Computed values

InBS3 (R-3) by r2SCAN+rVV10 → volume per atom 19.9 Å³ per atom
Co(CO3)F (C2/c, No. 15) by r2SCAN+U+rVV10 → volume per atom 10.4 Å³ per atom
PAt3O4 (Fdd2, No. 43) by r2SCAN+rVV10 → volume per atom 27.7 Å³ per atom
MoCu3 (P3, No. 143) by r2SCAN → volume per atom 12.6 Å³ per atom
Mn4AlC3 (P6_3/mmc, No. 194) by r2SCAN → volume per atom 10.1 Å³ per atom
ZnP (Pbca, No. 61), no spin by r2SCAN+rVV10 → volume per atom 17.0 Å³ per atom
Fe4Ti3O12 (P1, No. 1) by r2SCAN+U → volume per atom 11.5 Å³ per atom
W2Mo2Mn3 (P6/mmm, No. 191) by PBEsol → volume per atom 13.3 Å³ per atom
Li2YbMgS3 (Pnma) by r2SCAN → volume per atom 19.6 Å³ per atom
ZrGa2Si (I4/mmm, No. 139) by r2SCAN → volume per atom 16.6 Å³ per atom
NaCaSb (F-43m, No. 216) by r2SCANh → volume per atom 33.2 Å³ per atom
AlTiSe3 (P2_1/m, No. 11) by r2SCAN+U+rVV10 → volume per atom 23.4 Å³ per atom
SnWO3 (P-6, No. 174) by r2SCAN+rVV10 → volume per atom 14.4 Å³ per atom
ScAs3Se6 (P-1, No. 2) by r2SCAN+rVV10 → volume per atom 25.4 Å³ per atom
Cu2Ga2TaSe5 (P-1, No. 2) by r2SCAN+rVV10 → volume per atom 21.6 Å³ per atom
LaMn3AlN4 (I4_1/a, No. 88) by r2SCAN → volume per atom 12.2 Å³ per atom
MgZrSe3 (P2_1/m, No. 11) by r2SCAN+rVV10 → volume per atom 24.1 Å³ per atom
magnesium tin nitride (MgSnN2) (R-3m, No. 166) by r2SCAN → volume per atom 11.2 Å³ per atom
MgZr2O2N2 (F-43m) by r2SCAN → volume per atom 13.2 Å³ per atom
MnAl2VSe5 (Cm, No. 8) by r2SCAN → volume per atom 23.2 Å³ per atom
GeIrF8 (P21212) by r2SCAN+rVV10 → volume per atom 11.9 Å³ per atom
Ti2VMn2C2 (I4/mmm, No. 139) by r2SCAN → volume per atom 11.8 Å³ per atom
CoSnSi2 (P-1, No. 2) by r2SCAN → volume per atom 16.9 Å³ per atom
Fe4SnSe3S2 (I4/mmm) by r2SCAN+rVV10 → volume per atom 21.2 Å³ per atom